DFT results

MgSnPbBr6 in P312, at 8 GPa by DFT (PBEsol) → V/N 26 Å³/atom
ordered Mg0.2Zn0.8O in R3m, no. 160, -0.5% biaxial strain in the (0001) plane by DFT (PBEsol) → V/N 12 Å³/atom
chromium platinum cobalt oxide CrPt2CoO4 in C2/m, no. 12, -0.75% biaxial strain in the (001) plane by SevenNet-0 (machine-learned potential) (remark: doubtful: it relaxed to a cell whose proportions differ from the given one's by over 8%) → V/N 12 Å³/atom
BNT (NaBiTi2O6) in P4/mmm, no. 123 by SevenNet-0+D3(BJ) (machine-learned potential) → V/N 12 Å³/atom